Simulation summary

| crystal | case | functional | remark | result |
|---|---|---|---|---|
| amorphous-phase Ga2O3 | O atom (bonded to 3 Ga; 3.18 Å from the defect) at an O vacancy (charge 0; the missing O was bonded to 3 Ga; nearest metals Ga at 1.5 Å, Ga at 1.6 Å, Ga at 2.2 Å, Ga at 3.4 Å and Ga at 3.5 Å) | r²SCAN | not checked against measurements; a learned potential made the glass; with the core hole its sign may differ | initial-state O 1s binding energy relative to the average for oxygen in the defect-free film -0.13 eV; initial-state contribution to the O 1s binding energy shift, referenced to the same atom with no defect present -0.26 eV |
| amorphous-phase InGaZnO4 | O atom (neighbours Ga at 2.04 Å (which has 5 O), In at 2.08 Å (5 O), In at 2.09 Å (5 O), Zn at 2.26 Å (5 O); 2.48 Å from the defect) at interstitial H (charge -1; as H on metal; nearest metals Zn at 1.6 Å, Ga at 1.8 Å, Ga at 2.7 Å, In at 3.1 Å and Ga at 3.3 Å) | r²SCAN | not checked against measurements; a learned potential made the glass; usually not the lowest form at this charge; without the cell's charged background, about 0.2 eV higher per unit of positive charge; with the core hole its sign may differ | initial-state O 1s binding energy relative to the average for oxygen in the defect-free film -0.14 eV; initial-state contribution to the O 1s binding energy shift, referenced to the same atom with no defect present -0.95 eV |
| a-InGaZnO (In:Ga:Zn = 1:3:6) | O atom (bonded to 1 Ga and 2 Zn; 2.88 Å from the defect) at interstitial H (charge -1; as H on metal; nearest metals Ga at 1.6 Å, Ga at 2.3 Å, Zn at 2.6 Å, Zn at 3.1 Å and Zn at 3.3 Å) | r²SCAN | not checked against measurements; a learned potential made the glass; usually not the lowest form at this charge; without the cell's charged background, about 0.2 eV higher per unit of positive charge; with the core hole its sign may differ | initial-state O 1s binding energy relative to the average for oxygen in the defect-free film 0.25 eV; initial-state contribution to the O 1s binding energy shift, referenced to the same atom with no defect present -0.09 eV |
| amorphous In-Zn oxide (In:Zn = 1:1) | O atom (bonded to 2 In and 2 Zn; 2.84 Å from the defect) at an O vacancy holding one H (charge +1; as H on metal; the missing O was bonded to 1 In and 3 Zn; nearest metals Zn at 1.9 Å, In at 1.9 Å, Zn at 2.1 Å, Zn at 2.6 Å and Zn at 3.3 Å) | r²SCAN | not checked against measurements; a learned potential made the glass; without the cell's charged background, about 0.2 eV higher per unit of positive charge; with the core hole its sign may differ | initial-state O 1s binding energy relative to the average for oxygen in the defect-free film -0.04 eV; initial-state contribution to the O 1s binding energy shift, referenced to the same atom with no defect present 0.03 eV |
| a-InGaZnO (In:Ga:Zn = 2:3:1) | O atom (bonded to 2 In and 1 Ga; 3.88 Å from the defect) at interstitial H (charge -1; as a hydroxyl; nearest metals Ga at 2.3 Å, Ga at 2.4 Å, Ga at 2.5 Å, In at 2.5 Å and In at 2.8 Å) | r²SCAN | not checked against measurements; a learned potential made the glass; it may ionize in a larger cell; metals trap two of the electrons, and in HSE06 such forms are almost never as stable as charge +1; without the cell's charged background, about 0.2 eV higher per unit of positive charge; with the core hole its sign may differ | initial-state O 1s binding energy relative to the average for oxygen in the defect-free film 0.04 eV; initial-state contribution to the O 1s binding energy shift, referenced to the same atom with no defect present 0.18 eV |
| a-InGaZnO (In:Ga:Zn = 1:1:4) | O atom (bonded to 1 In, 1 Ga and 1 Zn; 2.96 Å from the defect) at an O vacancy holding one H (charge -1; as H on metal; the missing O was bonded to 1 Ga and 3 Zn; nearest metals Ga at 1.7 Å, Zn at 2.0 Å, Zn at 2.5 Å, Zn at 2.6 Å and Zn at 3.3 Å) | r²SCAN | not checked against measurements; a learned potential made the glass; it may ionize in a larger cell; metals trap two of the electrons, and in HSE06 such forms are almost never as stable as charge +1; includes a lasting rearrangement of the glass; without the cell's charged background, about 0.2 eV higher per unit of positive charge; with the core hole its sign may differ | initial-state O 1s binding energy relative to the average for oxygen in the defect-free film -0.51 eV; initial-state contribution to the O 1s binding energy shift, referenced to the same atom with no defect present -0.12 eV |
| a-InGaZnO (In:Ga:Zn = 1:2:1) | O atom (neighbours Ga at 1.83 Å (which has 4 O), In at 2.10 Å (6 O), In at 2.14 Å (5 O)), defect-free, quenched sample 4 | r²SCAN | not checked against measurements; a learned potential made the glass | initial-state O 1s binding energy relative to the average for oxygen in the defect-free film -0.01 eV |
| a-GaZnO (Ga:Zn = 2:1) | O atom (bonded to 3 Ga and 1 Zn; 2.40 Å from the defect) at an O vacancy holding one H (charge -1; as H on metal; the missing O was bonded to 2 Ga and 2 Zn; nearest metals Ga at 1.1 Å, Ga at 1.7 Å, Zn at 2.5 Å, Ga at 3.2 Å and Zn at 3.4 Å) | r²SCAN | not checked against measurements; a learned potential made the glass; metals trap two of the electrons, and in HSE06 such forms are almost never as stable as charge +1; includes a lasting rearrangement of the glass; without the cell's charged background, about 0.2 eV higher per unit of positive charge; with the core hole its sign may differ | initial-state O 1s binding energy relative to the average for oxygen in the defect-free film 0.03 eV; initial-state contribution to the O 1s binding energy shift, referenced to the same atom with no defect present 0.51 eV |
| a-InGaZnO (In:Ga:Zn = 4:2:3) | O atom (bonded to 1 In and 3 Zn; 2.95 Å from the defect) at interstitial H (charge +1; as a hydroxyl; nearest metals Zn at 2.3 Å, Zn at 2.6 Å, Zn at 2.7 Å, In at 2.8 Å and In at 2.8 Å) | r²SCAN | not checked against measurements; a learned potential made the glass; without the cell's charged background, about 0.2 eV higher per unit of positive charge; with the core hole its sign may differ | initial-state O 1s binding energy relative to the average for oxygen in the defect-free film 0.27 eV; initial-state contribution to the O 1s binding energy shift, referenced to the same atom with no defect present 0.04 eV |
| a-InGaZnO (In:Ga:Zn = 1:3:2) | O atom (bonded to 2 Ga and 2 Zn; 3.54 Å from the defect) at an O vacancy holding one H (charge +1; as H on metal; the missing O was bonded to 3 Ga; nearest metals Ga at 1.7 Å, Ga at 1.9 Å, Ga at 2.0 Å, Zn at 3.5 Å and Zn at 3.5 Å) | r²SCAN | not checked against measurements; a learned potential made the glass; without the cell's charged background, about 0.2 eV higher per unit of positive charge; with the core hole its sign may differ | initial-state O 1s binding energy relative to the average for oxygen in the defect-free film -0.35 eV; initial-state contribution to the O 1s binding energy shift, referenced to the same atom with no defect present -0.03 eV |
| amorphous In-Ga oxide (In:Ga = 1:1) | O atom (bonded to 3 In and 1 Ga; 3.60 Å from the defect) at interstitial H (charge +1; as a hydroxyl; nearest metals In at 2.7 Å, In at 2.7 Å, Ga at 2.8 Å, In at 2.8 Å and In at 2.9 Å) | r²SCAN | not checked against measurements; a learned potential made the glass; includes a lasting rearrangement of the glass; without the cell's charged background, about 0.2 eV higher per unit of positive charge; with the core hole its sign may differ | initial-state O 1s binding energy relative to the average for oxygen in the defect-free film 0.55 eV; initial-state contribution to the O 1s binding energy shift, referenced to the same atom with no defect present 0.44 eV |
| a-InGaZnO (In:Ga:Zn = 3:2:1) | O atom (bonded to 2 In and 1 Ga; to 2 In and 2 Ga without the defect; 3.37 Å from the defect) at interstitial H (charge +1; as a hydroxyl; nearest metals Ga at 2.4 Å, Zn at 2.5 Å, Ga at 3.1 Å, In at 3.2 Å and Zn at 3.7 Å) | r²SCAN | not checked against measurements; a learned potential made the glass; without the cell's charged background, about 0.2 eV higher per unit of positive charge; with the core hole its sign may differ | initial-state O 1s binding energy relative to the average for oxygen in the defect-free film -0.21 eV; initial-state contribution to the O 1s binding energy shift, referenced to the same atom with no defect present -0.02 eV |
| a-InZnO (In:Zn = 5:1) | O atom (bonded to 3 In; 2.99 Å from the defect) at interstitial H (charge -1; as H on metal; nearest metals In at 1.9 Å, In at 1.9 Å, Zn at 2.8 Å, Zn at 2.9 Å and In at 3.1 Å) | r²SCAN | not checked against measurements; a learned potential made the glass; usually not the lowest form at this charge; includes a lasting rearrangement of the glass; without the cell's charged background, about 0.2 eV higher per unit of positive charge; with the core hole its sign may differ | initial-state O 1s binding energy relative to the average for oxygen in the defect-free film -0.15 eV; initial-state contribution to the O 1s binding energy shift, referenced to the same atom with no defect present -0.09 eV |
| amorphous In-Ga oxide (In:Ga = 2:1) | O atom (bonded to 1 In and 2 Ga; 3.04 Å from the defect) at an O vacancy (charge +2; the missing O was bonded to 3 In and 1 Ga; nearest metals Ga at 2.1 Å, In at 2.4 Å, In at 2.6 Å, Ga at 3.2 Å and In at 3.3 Å) | r²SCAN | not checked against measurements; a learned potential made the glass; without the cell's charged background, about 0.2 eV higher per unit of positive charge; with the core hole its sign may differ | initial-state O 1s binding energy relative to the average for oxygen in the defect-free film 0.48 eV; initial-state contribution to the O 1s binding energy shift, referenced to the same atom with no defect present 0.28 eV |
| a-InGaZnO (In:Ga:Zn = 5:1:3) | O atom (bonded to 2 In, 1 Ga and 1 Zn; 3.76 Å from the defect) at interstitial H (charge -1; as H on metal; nearest metals In at 1.8 Å, Zn at 1.9 Å, In at 2.3 Å, Ga at 2.5 Å and Zn at 3.4 Å) | r²SCAN | not checked against measurements; a learned potential made the glass; usually not the lowest form at this charge; without the cell's charged background, about 0.2 eV higher per unit of positive charge; with the core hole its sign may differ | initial-state O 1s binding energy relative to the average for oxygen in the defect-free film 0.18 eV; initial-state contribution to the O 1s binding energy shift, referenced to the same atom with no defect present -0.22 eV |
| amorphous In-Ga-Zn oxide (In:Ga:Zn = 3:1:1) | O atom (neighbours Zn at 1.99 Å (which has 4 O), In at 2.12 Å (6 O), In at 2.16 Å (5 O), In at 2.34 Å (5 O); 2.47 Å from the defect) at interstitial H (charge -1; as H on metal; nearest metals In at 1.9 Å, In at 2.1 Å, In at 2.9 Å, In at 3.2 Å and In at 3.7 Å) | r²SCAN | not checked against measurements; a learned potential made the glass; usually not the lowest form at this charge; includes a lasting rearrangement of the glass; without the cell's charged background, about 0.2 eV higher per unit of positive charge; with the core hole its sign may differ | initial-state O 1s binding energy relative to the average for oxygen in the defect-free film -0.33 eV; initial-state contribution to the O 1s binding energy shift, referenced to the same atom with no defect present -0.36 eV |
| a-InZnO (In:Zn = 1:2) | O atom (bonded to 2 In and 2 Zn; 2.60 Å from the defect) at an O vacancy (charge +2; the missing O was bonded to 4 In; nearest metals In at 2.1 Å, In at 2.2 Å, In at 2.4 Å, In at 2.8 Å and Zn at 3.0 Å) | r²SCAN | not checked against measurements; a learned potential made the glass; includes a lasting rearrangement of the glass; without the cell's charged background, about 0.2 eV higher per unit of positive charge; with the core hole its sign may differ | initial-state O 1s binding energy relative to the average for oxygen in the defect-free film 0.76 eV; initial-state contribution to the O 1s binding energy shift, referenced to the same atom with no defect present 0.62 eV |
| a-InZnO (In:Zn = 1:5) | O atom (bonded to 4 Zn; 2.71 Å from the defect) at interstitial H (charge +1; as a hydroxyl; nearest metals Zn at 2.4 Å, Zn at 2.5 Å, Zn at 2.5 Å, Zn at 2.6 Å and Zn at 2.7 Å) | r²SCAN | not checked against measurements; a learned potential made the glass; includes a lasting rearrangement of the glass; without the cell's charged background, about 0.2 eV higher per unit of positive charge; with the core hole its sign may differ | initial-state O 1s binding energy relative to the average for oxygen in the defect-free film 0.34 eV; initial-state contribution to the O 1s binding energy shift, referenced to the same atom with no defect present 0.11 eV |
| a-GaZnO (Ga:Zn = 1:1) | O atom (bonded to 1 Ga and 2 Zn; 3.70 Å from the defect) at an O vacancy holding one H (charge -1; as H on metal; the missing O was bonded to 2 Ga and 2 Zn; nearest metals Ga at 1.5 Å, Ga at 1.6 Å, Zn at 1.9 Å, Zn at 2.4 Å and Zn at 2.9 Å) | r²SCAN | not checked against measurements; a learned potential made the glass; metals trap two of the electrons, and in HSE06 such forms are almost never as stable as charge +1; without the cell's charged background, about 0.2 eV higher per unit of positive charge; with the core hole its sign may differ | initial-state O 1s binding energy relative to the average for oxygen in the defect-free film 0.23 eV; initial-state contribution to the O 1s binding energy shift, referenced to the same atom with no defect present 0.05 eV |
| a-InGaZnO (In:Ga:Zn = 4:1:1) | O atom (neighbours In at 2.06 Å (which has 5 O), In at 2.12 Å (5 O), In at 2.14 Å (5 O); 2.24 Å from the defect) at an O vacancy (charge +2; the missing O was bonded to 4 In; nearest metals In at 2.3 Å, In at 2.3 Å, In at 2.5 Å, In at 2.6 Å and Ga at 3.7 Å) | r²SCAN | not checked against measurements; a learned potential made the glass; without the cell's charged background, about 0.2 eV higher per unit of positive charge; with the core hole its sign may differ | initial-state O 1s binding energy relative to the average for oxygen in the defect-free film 0.23 eV; initial-state contribution to the O 1s binding energy shift, referenced to the same atom with no defect present 0.87 eV |
| a-InGaZnO (In:Ga:Zn = 3:1:2) | O atom (bonded to 2 In and 1 Zn; to 2 In and 2 Zn without the defect; 3.11 Å from the defect) at an O vacancy (charge +2; the missing O was bonded to 3 In and 1 Zn; nearest metals Zn at 1.9 Å, In at 2.3 Å, In at 2.4 Å, In at 2.6 Å and In at 3.4 Å) | r²SCAN | not checked against measurements; a learned potential made the glass; includes a lasting rearrangement of the glass; without the cell's charged background, about 0.2 eV higher per unit of positive charge; with the core hole its sign may differ | initial-state O 1s binding energy relative to the average for oxygen in the defect-free film 0.16 eV; initial-state contribution to the O 1s binding energy shift, referenced to the same atom with no defect present -0.31 eV |
| a-InGaZnO (In:Ga:Zn = 2:1:2) | O atom (bonded to 2 In and 1 Zn; 3.92 Å from the defect) at interstitial H (charge -1; as H on metal; nearest metals Zn at 1.6 Å, In at 2.0 Å, Zn at 2.8 Å, Zn at 3.5 Å and Zn at 3.6 Å) | r²SCAN | not checked against measurements; a learned potential made the glass; usually not the lowest form at this charge; without the cell's charged background, about 0.2 eV higher per unit of positive charge; with the core hole its sign may differ | initial-state O 1s binding energy relative to the average for oxygen in the defect-free film -1.09 eV; initial-state contribution to the O 1s binding energy shift, referenced to the same atom with no defect present -0.19 eV |
| a-InGaZnO (In:Ga:Zn = 1:1:2) | O atom (bonded to 1 In, 1 Ga and 1 Zn; 3.29 Å from the defect) at interstitial H (charge -1; as a hydroxyl; nearest metals Zn at 2.4 Å, Zn at 2.5 Å, Zn at 2.6 Å, In at 2.8 Å and Zn at 3.1 Å) | r²SCAN | not checked against measurements; a learned potential made the glass; it may ionize in a larger cell; metals trap two of the electrons, and in HSE06 such forms are almost never as stable as charge +1; without the cell's charged background, about 0.2 eV higher per unit of positive charge; with the core hole its sign may differ | initial-state O 1s binding energy relative to the average for oxygen in the defect-free film -0.53 eV; initial-state contribution to the O 1s binding energy shift, referenced to the same atom with no defect present -0.05 eV |
| amorphous In-Zn oxide (In:Zn = 2:1) | O atom (bonded to 2 In and 1 Zn; 3.70 Å from the defect) at an O vacancy holding one H (charge -1; as H on metal; the missing O was bonded to 3 In; nearest metals In at 2.0 Å, In at 2.0 Å, In at 2.2 Å, In at 3.3 Å and In at 3.8 Å) | r²SCAN | not checked against measurements; a learned potential made the glass; the structure isn't a minimum in HSE06; it may ionize in a larger cell; metals trap two of the electrons, and in HSE06 such forms are almost never as stable as charge +1; includes a lasting rearrangement of the glass; without the cell's charged background, about 0.2 eV higher per unit of positive charge; with the core hole its sign may differ | initial-state O 1s binding energy relative to the average for oxygen in the defect-free film -0.23 eV; initial-state contribution to the O 1s binding energy shift, referenced to the same atom with no defect present -0.13 eV |